Simulation summary

HSE06 predicts that N on Si's site with added H near the interface of pseudomorphic Si0.75Ge0.25 on Si(001) (at a depth of 7.2 Å in the Si from interface 1) (remark: one site in one model; not checked against measurements) has a binding energy (positive if bound) relative to interstitial H 6.8 Å into the Si (Fermi level at the VBM of Si0.75Ge0.25) of 1.58 eV, a binding energy (positive if bound) relative to interstitial H 6.8 Å into the Si (Fermi level at mid-gap of Si0.75Ge0.25) of 2.23 eV and a binding energy (positive if bound) relative to interstitial H 6.8 Å into the Si (Fermi level at the CBM of Si0.75Ge0.25) of 1.62 eV.